A surface Ru atom (bonded to 8 Al and 6 Ru; 2.1 Å below the surface's top heavy atom; one of 8 alike) of clean RuAl(110) was studied in PBEsol ΔSCF on r²SCAN+rVV10 geometries (remark: its lab check passed, but had no case like this; its calibration, in a metal, may not carry over), where its binding energy of the Ru 3d5/2 photoemission line (zero at the Fermi level, calibrated using one measured line) equals 278.82 eV.

A surface Ru atom (bonded to 9 Ru, and to O of the adsorbate; level with the adsorbate-free surface's top heavy atom) beside intact adsorbed SiMe3(OH) on bare Ru(0001) surface (adsorbed at a surface density of 0.99 × 10¹⁴ per cm²) was studied in PBEsol ΔSCF on r²SCAN+rVV10 geometries (remark: its lab check passed, but had no case like this), where its binding energy of the Ru 3d5/2 photoemission line (zero at the Fermi level, calibrated using one measured line) equals 279.86 eV and its Ru 3d5/2 BE shift from the substrate signal equals -0.13 eV.

A Ru atom (in C7H9Ru; bonded to 5 C, and to 3 O and Hf of the surface) of the adsorbed product of the step O-H* + Ru(EtCp)2 → O-Ru(EtCp)* + EtCpH on hydroxylated monoclinic HfO2(-111), with 2.3 terminal OH and 2.3 bridging OH per nm² (coverage 0.76 per nm²) was studied in PBEsol ΔSCF on r²SCAN+rVV10 geometries (remark: its lab check passed, but had no case like this; its calibration, in a metal, may not carry over; the product may have lower forms; less sure for a transition metal in a compound), where its EB(Ru 3d5/2) (adsorbate-free surface E_vac = 0, calibrated to one experimental line) equals 285.62 eV.